cubic ScNbCo$_4$ in No. 216, neutral interstitial O atom, relative to the pure elements, supercell of 24 atoms | DFT (PBEsol) | ΔE$_f$: -1.7 eV
triclinic Ta$_3$NbC in No. 2, neutral Ta-site vacancy (site 2 of 3), relative to the pure elements, supercell of 30 atoms | MACE-MPA-0 (machine-learned potential) | ΔE$_f$: 4.1 eV
trigonal Sc$_2$Au$_3$In in No. 164, neutral Au-site vacancy (next to 6 Au, 3 In and 5 Sc), relative to the pure elements, supercell of 36 atoms | DFT (r2SCAN) | ΔE$_f$: 1.4 eV
Hf6PtSn in Pm-3, neutral Sn-on-Pt antisite, 32-atom cell, from the pure elements | DFT (r2SCAN) | ΔE$_f$: 0.7 eV
monoclinic TiGeO$_4$ in No. 8, neutral O-site vacancy (site 5 of 8), relative to the pure elements, supercell of 36 atoms | DFT-LDA (remark: doubtful: it includes the strain energy of another functional's geometry) | ΔE$_f$: 5.3 eV
tetragonal ordered SrAg$_2$Sn$_{0.5}$Ge$_{1.5}$ in No. 115, neutral Ge-site vacancy (5-fold site), relative to the pure elements, supercell of 30 atoms | DFT (r2SCAN) (remark: doubtful) | ΔE$_f$: 1.0 eV
Mg5Sc3 in Cmmm, neutral Mg vacancy (site 3 of 3), 32-atom cell, Mg-rich | hybrid DFT (HSE06) (remark: doubtful: it includes the strain energy of another functional's geometry) | ΔE$_f$: 1.6 eV
tetragonal Y$_2$Ni$_4$ZnAs$_3$ in No. 115, neutral Ni-site vacancy (site 2 of 3), relative to the pure elements, supercell of 30 atoms | DFT (r2SCAN) | ΔE$_f$: 0.5 eV